Computed values

Q: What does r2SCAN+D3 give for palladium?
A: The spin magnetic moment of Pd is 0.43 Bohr magnetons.